K₂TiTaO₆ in Fm-3m / LDA / formation energy -2.83 eV/atom
LaCu₂InO₄ in P-3m1, (0001)-plane biaxial strain: +3%, cell clamped out of plane / HISS+SOC / calculated smallest direct gap 2.804 eV / energy relative to the unstrained cell 20.77 meV/atom / mean in-plane stress, positive in tension 6.604 GPa